Computed values

## La3SbO3 in C2/m, No. 12, (10-2) face, terminated by 2 O over LaO, from the bulk band edges
r2SCAN meta-GGA results
electron affinity: 2.00 eV

## half-Heusler SnAuY, (311) face, terminated by a half-occupied layer of Au over Sn, from the bulk band edges
HSE06 hybrid DFT results
electron affinity: 3.72 eV